DFT (r2SCAN) run on BiTe2 (P4/nmm, #129), NM calculation finished: V/N = 32 Å³/atom
hybrid DFT (HSE06) run on CdCN2 (cadmium carbodiimide) (R-3m, #166) finished: E_f = 0.1 eV per atom
DFT (r2SCAN) run on Ca2PtSiI (R3m, #160), wavelength: 633, thickness: 10 finished: smallest eigenvalue of the plasma frequency tensor = 0.55 eV, R at 633 nm = 49 %, plasmonic FOM (−Re ε/Im ε) at 633 nm = 0.00, lightness L* = 64, a* (CIE 1976 L*a*b*) = 16, yellowness (b*) = 16
hybrid DFT (HSE06) run on orthorhombic stannous tungstate finished: calculated energy gap = 1.9 eV [experiment: band gap = 1.7 eV (α, orthorhombic)]
DFT (r2SCAN) run on NbBeB (I41md, #109) finished: E_f = -0.7 eV per atom
r2SCAN+rVV10 run on LiCl3 (Pnma) finished: E_f = -1.1 eV per atom
r2SCAN+rVV10 run on RuTe2 (Pa-3) finished: total magnetic moment per atom = 0.0 μ_B/atom
r2SCAN, for the best-conducting or the mean polarisation run on HgTaS2 (P-6m2) finished: energy of the lowest-lying plasmon mode for the most conducting or the mean polarization = 1.24 eV